Compound	Space group	Theory	Energy of mixing from SrNiSi2 and SrNiSn2 in the Cmcm structure [meV/atom]
monoclinic SrNiSnSi	Pm	SevenNet-0 (machine-learned potential)	57.25